{"compound": "monoclinic AcIr2Si2(013) slab", "space_group": "P2_1/c, monoclinic", "method": "r²SCAN", "electron work function [eV]": 4.00}
{"compound": "polar orthorhombic hafnium oxide", "space_group": "Pca2_1, orthorhombic", "system": "no spin", "method": "r²SCAN", "mass per unit volume [g cm⁻³]": 10.47, "cohesive energy (E_coh) [eV per atom]": 7.80, "measured": "HfO2 (monoclinic, P21/c): cohesive energy = 7.81 eV per atom (atomization enthalpy at 298 K, thermochemical cycle); HfO2 (phase not stated): density = 10.01 g/cm³"}
{"compound": "triclinic Cu3O2(O2)", "space_group": "P-1, triclinic", "method": "r2SCAN+U+rVV10", "bulk modulus K [GPa]": 152}
{"compound": "CuGa2(SeO3)4", "space_group": "P21/c", "method": "r2SCAN+U+rVV10", "remark": "the magnetic order is undecided", "maximum magnetic moment on an individual atom [μB]": 0.73, "saturation magnetic polarisation Js [T]": 0.00, "energy of the lowest non-ferromagnetic order relative to the ferromagnetic state [meV per magnetic atom]": 0.0}
{"compound": "tetragonal La3Bi2Ni2O4", "space_group": "I4/mmm, tetragonal", "method": "r2SCAN+rVV10", "mass per unit volume [g cm⁻³]": 8.03, "signed distance to the hull of all other phases (positive above) [meV/atom]": 108, "cohesive energy (E_coh) [eV per atom]": 5.81, "density of states at the Fermi level [per eV per atom]": 0.25}
{"compound": "triclinic Li3Cu3Zn2Al6SeS13", "space_group": "P1, triclinic", "method": "HSE06", "formation energy [eV per atom]": -1.12}
{"compound": "LiCuMgSiSe2S2", "space_group": "P-421m", "method": "r²SCAN", "V/N [Å³ per atom]": 21.2}
{"compound": "trigonal Sr2Ca5Zn2As2Se6", "space_group": "P-3m1, trigonal", "method": "r2SCAN+rVV10", "theoretical bandgap [eV]": 1.05}
{"compound": "ZnZrN2", "space_group": "Pna21", "system": "no spin", "method": "HSE06", "theoretical bandgap [eV]": 3.76}
{"compound": "monoclinic Rh6CuIn5", "space_group": "C2/m, monoclinic", "method": "PBEsol", "magnetic moment per atom [μ_B/atom]": 0.00}
{"compound": "monoclinic NaSr4GaAs2Te3", "space_group": "C2/c, monoclinic", "system": "neutral Te vacancy", "method": "r2SCAN+rVV10", "ΔM_tot per vacancy [μB]": 0.00}
{"compound": "hexagonal YHf2B6", "space_group": "P6/mmm, hexagonal", "method": "r²SCAN", "bulk modulus K [GPa]": 224}
{"compound": "Ir2ZrAl", "space_group": "P4/mmm", "system": "(211) surface", "method": "r²SCAN", "electron work function [eV]": 4.29}
{"compound": "monoclinic silver bismuth tetraiodide (AgBiI4)", "space_group": "P2/c, monoclinic", "system": "(100) slab", "method": "r2SCAN+D4", "ionization potential [eV]": 6.20, "measured": "AgBiI4 (cubic, Fd-3m): ionisation energy = 6.3 eV (film, UPS)"}
{"compound": "hexagonal Ti2MoC2O2", "space_group": "P6_3/mmc, hexagonal", "method": "r²SCAN", "magnetic moment per atom [μ_B/atom]": 0.00}
{"compound": "tetragonal YNi2P2", "space_group": "I4/mmm, tetragonal", "method": "r²SCAN", "rigidity modulus [GPa]": 92, "Young's modulus [GPa]": 230}
{"compound": "hexagonal GaTaW8Se6S12", "space_group": "P6_3/mmc, hexagonal", "method": "r2SCAN+rVV10", "magnetic moment per atom [μ_B/atom]": 0.00}
{"compound": "tetragonal ZrMo3N3", "space_group": "P4mm, tetragonal", "method": "r²SCAN", "mass per unit volume [g cm⁻³]": 8.60, "cohesive energy (E_coh) [eV per atom]": 6.03, "density of states at the Fermi level [per eV per atom]": 0.614}
{"compound": "monoclinic Co3Au3HgSn4", "space_group": "C2/m, monoclinic", "method": "r²SCAN", "remark": "the magnetic order is undecided", "maximum magnetic moment on an individual atom [μB]": 0.62, "saturation magnetic polarisation Js [T]": 0.00, "modulus of the electron spin polarization P(EF) [%]": 0.00, "energy of the lowest non-ferromagnetic order relative to the ferromagnetic state [meV per magnetic atom]": -3}
{"compound": "monoclinic NbVO4", "space_group": "P2_1/c, monoclinic", "method": "r2SCAN+U", "rigidity modulus [GPa]": 102, "Young's modulus [GPa]": 264}
{"compound": "orthorhombic Si2H2S3", "space_group": "Pnma, orthorhombic", "system": "P at the S position", "method": "the study of a defect (r2SCAN+rVV10, along one configuration coordinate)", "acceptor emission bandwidth at RT [eV]": 0.40, "Huang–Rhys parameter S of the defect center": 5.3}
{"compound": "monoclinic Sr2B2N3I", "space_group": "P2_1, monoclinic", "method": "r2SCAN+rVV10", "rigidity modulus [GPa]": 20, "Young's modulus [GPa]": 48}
{"compound": "orthorhombic Sr4ScAlO6Cl2", "space_group": "Pmma, orthorhombic", "method": "r2SCAN+rVV10", "magnetic moment per atom [μ_B/atom]": 0.00}
{"compound": "SiBAsO6", "space_group": "P212121", "method": "r2SCAN+rVV10", "magnetic moment per atom [μ_B/atom]": 0.00}
{"compound": "monoclinic Y(AsF6)(BF4)2", "space_group": "P2_1/m, monoclinic", "method": "r²SCAN", "mass per unit volume [g cm⁻³]": 3.49, "signed distance to the hull of all other phases (positive above) [meV/atom]": -17, "cohesive energy (E_coh) [eV per atom]": 4.87}
{"compound": "Ti5MoSn3", "space_group": "P63/mcm", "system": "neutral Mo vacancy", "method": "r2SCAN with the RPA's correction", "RPA-corrected molybdenum vacancy formation energy [eV]": 0.22}
{"compound": "bixbyite gallium oxide", "method": "HSE06", "theoretical minimum vertical gap between the valence and conduction bands [eV]": 4.44, "measured": "Ga2O3 (β, monoclinic, C2/m): smallest direct gap = 4.76 eV"}
{"compound": "tetragonal Ta3Ni7Te2", "space_group": "P-4m2, tetragonal", "method": "r²SCAN", "formation energy [eV per atom]": -0.27}
{"compound": "tetragonal MgIr2O6(100) slab", "space_group": "P4_2/mnm, tetragonal", "method": "r²SCAN", "E_surf [J m⁻²]": 1.76}
{"compound": "Cs2SnTe4", "space_group": "P-1", "method": "a learned potential, on slabs that it relaxed and DFT didn't", "area-weighted surface energy of the Wulff shape (MLIP-relaxed slabs, no DFT relaxation) [J m⁻²]": 0.17, "area fraction of the dominant facet family in the Wulff shape (MLIP-relaxed slabs, no DFT relaxation) [%]": 19, "equilibrium morphology flatness from MLFF-optimised slabs without DFT re-optimisation": 1.26, "elongation of the Wulff construction from slabs optimized with a machine learning interatomic potential but not with DFT": 1.22, "sphericity Ψ of the Wulff construction from slabs optimized with a machine-learned interatomic potential and not with DFT": 0.88}
{"compound": "orthorhombic AlTiCS2", "space_group": "Cmcm, orthorhombic", "method": "PBEsol", "magnetic moment per atom [μ_B/atom]": 0.00}
{"compound": "monoclinic TaNi2Pd(001) slab", "space_group": "P2_1/m, monoclinic", "method": "BEEF-vdW, on RPBE's structures", "E_ads(O) from BEEF-vdW [eV]": -0.98, "E_ads(C) from BEEF-vdW [eV]": 3.10, "E_ads(C) − E_ads(O) (BEEF-vdW) [eV]": 4.07}